| Crystal | System | Method | Remark | O–O bond distance [Å] | Wavenumber of the highest harmonic normal mode of the defect in a frozen host [cm^-1] | avg. Bader charge per atom of that O [e] |
|---|---|---|---|---|---|---|
| single O₂ molecule in an interstitial position in low-density (4.75 g/cm³) amorphous InGaZnO₄ | charge -2, as a peroxide ion, with O bonded to Ga at 1.90 Å, In at 2.39 Å, and O bonded to Zn at 1.96 Å, Zn at 2.08 Å | r2SCAN | a learned potential made the glass | 1.482 | 877 | -0.71 |